First-principles data

PBEsol gives MgCd2ZnTe4 in Cm a volume per atom of 32.3 Å^3/atom.